Simulation summary

formula	symmetry	case	theory	remark	result
pristine ruthenium (0001) substrate	-	C atom (bonded to 2 F, and to 2 Ru of the surface) of intact adsorbed CF2, adsorbed at a surface density of 0.99 × 10¹⁴ per cm²	PBEsol ΔSCF on r2SCAN+rVV10 geometries	not checked against measurements	C 1s CLS relative to C coordinated to 2 F in an isolated CF2 molecule, with the pre-adsorption surface work function added -6.23 eV
amorphous SiO2 surface at a coverage of 4.1 OH per nm²	-	C atom (in C7H11HfN; bonded to 3 H and N; one of 2 alike) of the adsorbed product of the step O-H* + O-Hf(C5H5)(NMe2)2* → (O)2Hf(C5H5)(NMe2)* + HNMe2 (earlier: HfCp(NMe2)3 binds at O-H and loses NMe2 as HNMe2), adsorbed at a surface density of 0.69 × 10¹⁴ per cm²	HSE06 ΔSCF on r2SCAN+rVV10 geometries	not checked against measurements; one small patch, and a learned potential made the glass; the surface is metastable, as it has a lower form; the product may have lower forms	carbon 1s binding energy relative to that of C bonded to 3 H and one N in cyclopentadienyl tris(dimethylamino)hafnium vapour 0.51 eV
clean Si(100)-p(2×2) surface with asymmetric dimers	-	C atom (in C2F3O2; bonded to 2 O and C, and to Si of the surface) of reacted CF3COOH (split into C2F3O2 (on Si) and H (on Si)), adsorbed at a surface density of 0.85 × 10¹⁴ per cm²	HSE06 ΔSCF on r2SCAN+rVV10 geometries	not checked against measurements; other products may be lower	C 1s XPS chemical shift referenced to the C atom bonded to C and 2 O in the free CF3COOH molecule -4.47 eV
hydroxylated monoclinic HfO2(-111) surface (2.3 terminal OH/nm², 2.3 bridging OH/nm²)	-	C atom (in C3H9HfNO; bonded to 3 H and N) of the adsorbed product of the step (O)2Hf(NEtMe)2* + H2O → (O)2Hf(NEtMe)(OH)* + HNEtMe (earlier: Hf(NEtMe)4 binds at O-H and loses NEtMe as HNEtMe, then the grafted group loses NEtMe as HNEtMe to another O-H), adsorbed at a surface density of 0.76 × 10¹⁴ per cm²	PBEsol ΔSCF on r2SCAN+rVV10 geometries	not checked against measurements; the product may have lower forms	carbon 1s core-level shift (CLS) from the C site with 3 H and one N as nearest neighbours in an isolated Hf(NEtMe)4 molecule -0.14 eV
bare amorphous InGaZnO4	-	C atom (bonded to 2 C and N) of intact adsorbed aniline, coverage 0.86 per nm²	r2SCAN ΔSCF on r2SCAN+rVV10 geometries	not checked against measurements; one small patch, and a learned potential made the glass	C 1s core-electron binding energy shift (ΔCEBE) relative to C bonded to N and 2 C in an isolated aniline molecule 0.76 eV; initial-state part of the C 1s shift (relative to C bonded to N and 2 C in gaseous aniline) 1.98 eV; final-state (screening) part of the C 1s shift (relative to C bonded to N and 2 C in gaseous aniline) -1.22 eV
Mo(110) surface with a 1/2 ML (2×1) oxygen overlayer in threefold sites	-	C atom (bonded to H and 2 C; one of 3 alike) of intact adsorbed pyridine, adsorbed at a surface density of 0.89 × 10¹⁴ per cm²	r2SCAN ΔSCF on r2SCAN+rVV10 geometries	not checked against measurements	core-level C 1s binding-energy shift (relative to C bonded to H and 2 C in gaseous pyridine, 1.39 and 1.39 Å from its heavy neighbours, after adding the adsorbate-free surface's work function) -0.92 eV; initial-state part of the C 1s shift (relative to C bonded to H and 2 C in gaseous pyridine, 1.39 and 1.39 Å from its heavy neighbours, after adding the adsorbate-free surface's work function) 1.72 eV; final-state (screening) part of the C 1s shift (relative to C bonded to H and 2 C in gaseous pyridine, 1.39 and 1.39 Å from its heavy neighbours, after adding the adsorbate-free surface's work function) -2.64 eV
pristine iridium (111) substrate	-	C atom (in C14H17Ru; bonded to 3 H and C) of the adsorbed product of the step Ru(EtCp)2 → C14H17Ru* + H* (Ru(EtCp)2 dissociates at a C-H bond of an ethyl's CH3), adsorbed at a surface density of 0.98 × 10¹⁴ per cm²	r2SCAN ΔSCF on r2SCAN+rVV10 geometries	not checked against measurements; the product may have lower forms	core-level C 1s binding-energy shift (relative to C bonded to 3 H and C in gaseous Ru(EtCp)2, after adding the adsorbate-free surface's work function) -0.24 eV; initial-state part of the C 1s shift (relative to C bonded to 3 H and C in gaseous Ru(EtCp)2, after adding the adsorbate-free surface's work function) 1.36 eV; final-state (screening) part of the C 1s shift (relative to C bonded to 3 H and C in gaseous Ru(EtCp)2, after adding the adsorbate-free surface's work function) -1.60 eV
pristine (-111) facet of m-ZrO2	-	C atom (bonded to 3 H and C; one of 4 alike) of intact adsorbed Hf(NEtMe)4, adsorbed at a surface density of 0.75 × 10¹⁴ per cm²	HSE06 ΔSCF on r2SCAN+rVV10 geometries	not checked against measurements	C 1s CLS (ref.: C bonded to 3 H and 1 C in gaseous Hf(NMeEt)4) -0.36 eV
bare NiSi (010) substrate (Pnma axes, b < a, c)	-	C atom (bonded to H, C and S, and to Si of the surface) of intact adsorbed thiophene, adsorbed at a surface density of 0.89 × 10¹⁴ per cm²	RPBE ΔSCF on r2SCAN+rVV10 geometries	not checked against measurements; the thin slab distorts; the surface is metastable, as it has a lower form	core-level C 1s binding-energy shift (relative to C bonded to H, C and S in gaseous thiophene, after adding the adsorbate-free surface's work function) -1.25 eV
hydroxylated α-Al2O3(0001) surface with 15.3 bridging OH groups per nm²	-	C atom (in C12H30HfN3; bonded to 2 H, N and C; one of 6 alike) of the adsorbed product of the step O-H* + Hf(NEt2)4 → O-Hf(NEt2)3* + HNEt2, adsorbed at a surface density of 0.73 × 10¹⁴ per cm²	HSE06 ΔSCF on r2SCAN+rVV10 geometries	not checked against measurements; the product may have lower forms	core-level C 1s binding-energy shift (relative to C bonded to 2 H, N and C in gaseous Hf(NEt2)4) -1.46 eV
clean Si-Co-Si trilayer-terminated CoSi2(111)	-	C atom (in C3H5O; bonded to 2 H and 2 C) of reacted EtCOOH (split into C3H5O (on Co and Si) and OH (on Si)), adsorbed at a surface density of 0.91 × 10¹⁴ per cm²	RPBE ΔSCF on r2SCAN+rVV10 geometries	not checked against measurements; other products may be lower	core-level C 1s binding-energy shift (relative to C bonded to 2 H and 2 C in gaseous EtCOOH, after adding the adsorbate-free surface's work function) -1.88 eV
β-Si3N4(0001) surface with 6.0 NH2 and 6.0 NH groups per nm²	-	C atom (in C4H10Ga; bonded to 3 H and C; one of 2 alike) of the adsorbed product of the step N-H* + GaEt3 → N-GaEt2* + C2H6, adsorbed at a surface density of 0.67 × 10¹⁴ per cm²	PBEsol ΔSCF on r2SCAN+rVV10 geometries	not checked against measurements; the product may have lower forms	C 1s XPS chemical shift vs. C bonded to 3 H and one C in gaseous TEGa -1.68 eV
4H-silicon carbide	P63mc	P-on-Si substitution adjacent to a C vacancy defect, 4H polytype, charge -1, on the C site with 4 Si at 1.89 Å and the Si site with 4 C at 1.89 to 1.90 Å, atom: C with 1 P at 1.88 Å and 3 Si at 1.89 to 1.91 Å, 1.9 Å from the defect	PBEsol ΔSCF on r2SCAN geometries	such values missed their lab check	C 1s XPS chemical shift vs. the equivalent site in the defect-free crystal 0.15 eV; C 1s core-level binding energy shift relative to the average over C sites in the perfect crystal 0.18 eV
pristine tungsten (110) substrate	-	C atom (in C5H5; bonded to H and 2 C, and to W of the surface; C-C 1.47 to 1.48 Å, C-surface W 2.37 Å; one of 2 alike) of the adsorbed product of the step RuCp2 → Ru(C5H5)* + C5H5*, adsorbed at a surface density of 0.88 × 10¹⁴ per cm²	RPBE ΔSCF on r2SCAN+rVV10 geometries	not checked against measurements; the product may have lower forms	C 1s CLS (reference: C bonded to H, 2 C and Ru in RuCp2 gas, adsorbate-free surface WF added) -1.13 eV